When the (11-20) face of Au2ScMgSi2 in P-6m2, No. 187 (4.2 Å film) is calculated with r2SCAN, the mean distance to the nearest neighbour is 2.590 Å, the distance between the film's outermost nuclei is 2.283 Å and the shortest distance between two atoms is 2.496 Å.
We ran HSE06 on the (101) face of ZnCu2I4 in I-42m, No. 121 (21.3 Å film) and found that its mean distance to the nearest neighbour is 2.607 Å, its distance between the film's outermost nuclei is 20.61 Å and its shortest distance between two atoms is 2.535 Å.
When a 2D sheet of Pt3SnS2Se6 in Pm, No. 6 (2 layers) is calculated with HSE06+D3, the mean distance to the nearest neighbour is 2.463 Å, the height between the outermost atoms is 8.935 Å and the mean spacing of the layers is 5.753 Å.
When the (001) face of Fe4ScP2 in P4_2/mnm, No. 136 (7.0 Å film) is calculated with PBEsol, the mean distance to the nearest neighbour is 2.292 Å, the distance between the film's outermost nuclei is 5.494 Å and the shortest distance between two atoms is 2.214 Å.
When the (010) face of Na3Fr2I5 in C2/m, No. 12 (7.4 Å film) is calculated with PBEsol, the mean distance to the nearest neighbour is 3.178 Å, the distance between the film's outermost nuclei is 5.261 Å and the shortest distance between two atoms is 2.930 Å.
We ran PBEsol on the (001) surface of Mn2Ni4Zn3 in C2/m (7.4 Å film) and found that its mean distance to the nearest neighbour is 2.430 Å, its distance between the film's outermost nuclei is 6.350 Å and its shortest distance between two atoms is 2.404 Å.
When a (100) thin film of Mo2WTa3 (about 9 Å thick (on the ordered crystal's own axes), with Cr for the outermost Mo) is calculated with PBEsol, the mean distance to the nearest neighbour is 2.639 Å, the height between the outermost atoms is 6.858 Å and the distance from a replaced site to the nearest atom of the rest of the film is 2.511 Å.
We ran r2SCAN on the (110) face of MoTaO4 in I4_1md, No. 109 (9.7 Å film) and found that its mean distance to the nearest neighbour is 1.945 Å, its distance between the film's outermost nuclei is 9.917 Å and its shortest distance between two atoms is 1.888 Å.
We ran r2SCAN on the (010) surface of Sr3Al2Sn4 in C2/m (4.5 Å film) and found that its mean distance to the nearest neighbour is 3.026 Å, its distance between the film's outermost nuclei is 3.258 Å and its shortest distance between two atoms is 2.791 Å.
We ran r2SCAN on the (110) face of Mn4CrNb5 in P4/mmm, No. 123 (8.6 Å film) and found that its mean distance to the nearest neighbour is 2.645 Å, its distance between the film's outermost nuclei is 6.726 Å and its shortest distance between two atoms is 2.639 Å.
When the (100) face of CuIrMg3 in Cmcm, No. 63 (4.4 Å film) is calculated with r2SCAN, the mean distance to the nearest neighbour is 2.569 Å, the distance between the film's outermost nuclei is 3.930 Å and the shortest distance between two atoms is 2.527 Å.
When the (11-20) face of BiKSeTe in R3m, No. 160 (6.6 Å film) is calculated with HSE06, the mean distance to the nearest neighbour is 2.892 Å, the distance between the film's outermost nuclei is 4.937 Å and the shortest distance between two atoms is 2.562 Å.